Simulation summary

| Crystal | Symmetry | System | Functional | Work function [eV] |
|---|---|---|---|---|
| SrMg2Ag2Sn2 | R-3m | (10-10) surface, 5.4 Å film | DFT-PBEsol | 3.33 |
| In<sub>2</sub>PdSc | C2/m, monoclinic | (110)-oriented surface, film 9.0 angstroms in thickness | hybrid DFT (HSE06) | 3.92 |